First-principles data

isolated neutral Se–Te atom pair, lowest electronic state found, relative to the separate atoms
functional: scalar-relativistic LDA
remark: not checked against measurements
interaction energy ΔE_int at 0.7 Å: 865.6 eV
interaction energy ΔE_int at 0.8 Å: 525.3 eV
interaction energy ΔE_int at 0.9 Å: 321.7 eV
interaction energy ΔE_int at 1 Å: 202.7 eV
interaction energy ΔE_int at 1.1 Å: 131.3 eV
interaction energy ΔE_int at 1.2 Å: 86.36 eV

NbN in P6̄m2, ruthenium diffusing by the vacancy mechanism, on N's site, paired with a vacancy of N
functional: r²SCAN
net Bader charge of the Ru atom in the transition state: -1.23 e
magnetic moment of Ru at the transition state: 0.04 Bohr magnetons
relaxation volume at the saddle point: 17.0 Å^3
d_min(Ru-Nb) at the TS: 2.28 angstrom
d_min(Ru-N) at the TS: 2.30 angstrom

gas-phase dissociative ionization e⁻ + Hf(OiPr)4 → Hf(OiPr)3 + OiPr⁺ (rearranged) + 2 e⁻
functional: ωB97M-V//ωB97X-D3(BJ)
remark: not checked against measurements
0 K thermochemical limit for the reaction: 10.78 eV

solid NiF₂ in P42/mnm, etch reaction NiF2(s) + 2 HCl(g) → NiCl2(g) + 2 HF(g)
functional: r²SCAN+rVV10
overall ΔE per removed atom: 2.39 eV

amorphous indium zinc oxide with an atomic In:Zn ratio of 1:3, O atom (bonded to 3 Zn; to 4 Zn without the defect; 1.86 Å from the defect) at interstitial H (charge +1; as a hydroxyl; nearest metals Zn at 2.5 Å, Zn at 2.5 Å, Zn at 2.6 Å, Zn at 2.6 Å and Zn at 2.6 Å)
functional: LAK on r²SCAN geometries
remark: such values missed their lab check; a learned potential made the glass; includes a lasting rearrangement of the glass; the sign means little, as η is near 1
¹⁷O quadrupolar coupling constant C_Q: 2.86 MHz

isolated neutral Pd–Sb atom pair, lowest electronic state found
functional: scalar-relativistic r²SCAN
energy separation of the two lowest-lying electronic configurations found at an internuclear distance of 1 Å: 0.82 eV
energy separation of the two lowest-lying electronic configurations found at an internuclear distance of 1.1 Å: 0.71 eV
energy separation of the two lowest-lying electronic configurations found at an internuclear distance of 1.2 Å: 0.08 eV
energy separation of the two lowest-lying electronic configurations found at an internuclear distance of 1.3 Å: 0.86 eV
energy separation of the two lowest-lying electronic configurations found at an internuclear distance of 1.4 Å: 0.83 eV
energy separation of the two lowest-lying electronic configurations found at an internuclear distance of 1.5 Å: 0.36 eV

p(2×2) asymmetric-dimer reconstruction of clean Si(100), O atom (bonded to C and Si; one of 3 alike) of intact adsorbed Si(OEt)4, coverage 0.85 per nm²
functional: PBEsol ΔSCF on r²SCAN+rVV10 geometries
remark: its lab check passed, but had no case like this; at best metastable, as a reacted form is lower
O 1s core-electron binding energy (CEBE) from the adsorbate-free substrate's vacuum level on a scale anchored to one measured line: 538.11 eV

polar orthorhombic (Pca21) ZrO2 with Lu on 6.25% of the cation sites and compensating vacancies on 1.56% of the O sites, (001) film at 0% biaxial strain, one quasi-random Zr30Lu2O63 cell
functional: DFT-LDA
remark: not checked against measurements
theoretical energy gap (counting any defect levels): 3.3 eV